Q: What does PBEsol give for MnFeNi [I4mm] (remark: doubtful)?
A: The calculated E_gap is 0.0 eV.

Task: estimate the PW91 result for Al2B3N5 [Cm] (-1.5% biaxial strain in the (001) plane).
Answer: calculated E_gap 2.5 eV